We ran HSE06 + one-dimensional multiphonon theory on the complex formed by Zr on the Hf site and an O monovacancy in monoclinic HfO2 (at the O site with 3 Hf neighbors (average distance 2.08 Å), spin moment 1 μB in the +1 charge state and 0 μB in the 0 charge state, with the 0 charge state in a metastable structure) (remark: other routes probably dominate; such values missed their lab check badly, and real capture can be far faster) and found that its direct nonradiative multiphonon electron capture cross section at T = 300 K, initial charge state +1 is 1.1e-16 cm², its direct nonradiative multiphonon electron capture cross section at T = 150 K, initial charge state +1 is 1.1e-16 cm², its direct nonradiative multiphonon electron capture cross section at T = 450 K, initial charge state +1 is 1.4e-16 cm², its electron capture coefficient Cn at 300 K by direct multiphonon capture, initial charge state +1 is 1.1e-09 cm³/s and its apparent activation energy for thermally activated electron capture, from σn(T) near 300 K, capture at charge +1 is 0.01 eV.